Computed values

With SevenNet-0 (machine-learned potential), we obtain for Al5PNAsSb2 (Cm, monoclinic) a volume of 21.6 Å³ per atom.

Calculations on neutral Ta_Hf in HfTa3C4 (Cmmm, orthorhombic) (32 atoms per supercell, pure elements as reference) with GGA-PBEsol yield a formation energy of 0.85 eV.

Calculations on S substituting for O in Ti2OF5 (Imm2) (1 in 4) with GGA-PBEsol yield a density of states within about 0.4 eV of the Fermi level of 0.442 states/eV per atom, a spin polarisation near the Fermi level of 55.07 %, a net spin moment of the cell of 3.925 μB and a largest spin moment on one atom of 0.418 μB.

Calculations on Hg substituting for In in wolframite-type InVO4 (P2/c) (1 in 4) with GGA-PBEsol (remark: doubtful: the moment doesn't fit the electron count, so bands are partly filled on this k-mesh) yield a net spin moment of the cell of 0.585 μB and a largest spin moment on one atom of 0.078 μB.

Calculations on the (11-20) Sc2HfIr2 surface (P-3m1, trigonal) (6.7 Å thick) with r²SCAN+SOC yield a density of states within about 0.2 eV of the Fermi level of 0.836 states/eV per atom.

With HSE, we obtain for neutral V_Ag (8-fold site) in BaAg3In4 (P4/mmm, tetragonal) (32-atom host supercell) a density of states within about 0.4 eV of the Fermi level of 0.399 states/eV per atom.

With HSE, we obtain for the (010) surface of R-Nb2O5 (C2/m) (3.8 Å film) a mean distance to the nearest neighbour of 1.819 Å, a distance between the film's outermost nuclei of 2.153 Å and a shortest distance between two atoms of 1.805 Å.

Calculations on Y2CuAgSe4 (Pm, monoclinic) with GGA-PBEsol yield a calculated band gap of 1.17 eV.

Calculations on Zn3SeTe2 (Cc, monoclinic) with r²SCAN yield a mean electron effective mass of 0.11 electron masses.

Calculations on HfIrSn (Pnma, orthorhombic) with r²SCAN yield a formation energy of -0.59 eV per atom.

Calculations on a neutral As vacancy (site 1 of 6) in GaAl2As3 (Pm) (24-atom cell) with optB88-vdW (remark: doubtful) yield a net spin moment of the cell of 0.002 μB and a largest spin moment on one atom of 0.000 μB.

Calculations on the (100) HfTaAu surface (P4/nmm, tetragonal) (5.1 Å thick) with r²SCAN+SOC yield a work function of 3.85 eV.